DFT-r2SCAN run on Na3AlNb2O6 [R-3m], (0001) surface plane (remark: may be polar) finished: γ_surf = 1.99 J m⁻²